Task: estimate the rev-vdW-DF2 result for O<sub>2</sub>(ads) → 2 O(ads) on acac-covered Ru(0001) (2.5 ligands nm⁻²) (1.59 nm² cell, acac: acetylacetonate) (remark: not checked against measurements; an adsorbed state may be short-lived).
Answer: ΔE<sub>rxn</sub> (species adsorbed separately) -3.35 eV

Q: What does LAK on r2SCAN geometries give for an O atom (bonded to 1 In and 2 Zn at 1.95 to 2.06 Å) in amorphous In-Ga-Zn oxide (In:Ga:Zn = 1:3:6) (defect-free, quenched sample 3) (remark: such values missed their lab check; a learned potential made the glass)?
A: The ¹⁷O QCC (C_Q) is 3.15 MHz.

Q: What does RPBE//rev-vdW-DF2 give for the surface reaction Ta(NH)Br(ads) + H(ads) → Ta(NH)(ads) + HBr(ads) on N-terminated ε-TaN(10-11) (remark: this method puts whole depositions too far uphill)?
A: The ΔE<sub>rxn</sub> (species adsorbed separately) is 3.15 eV.

Q: What does PBEsol give for wurtzite ZnO with Mg on 50% of the cation sites ((0001) film at -1% biaxial strain, one quasi-random Zn24Mg24O48 cell) (remark: not checked against measurements)?
A: The electromechanical coupling coefficient k_t² is 10.7 %.